{"formula": "low-density a-InGaZnO4 (ρ = 4.75 g/cm³)", "case": "In atom (with a share of the trapped electrons; neighbours O at 2.12, 2.18 and 2.18 Å; nearest metal Zn at 2.49 Å; 4.74 Å from the defect) at interstitial H (charge -1; as a hydroxyl; nearest metals Zn at 2.4 Å, In at 2.7 Å, In at 2.8 Å, Zn at 2.9 Å and In at 2.9 Å)", "xc": "HSE06 ΔSCF on r2SCAN geometries", "remark": "not checked against measurements; a learned potential made the glass; metals trap two of the electrons, and in HSE06 such forms are almost never as stable as charge +1; includes a lasting rearrangement of the glass; without the cell's charged background, about 0.2 eV higher per unit of positive charge", "indium 3d core-level binding energy minus its mean value in the film without defects [eV]": -0.43}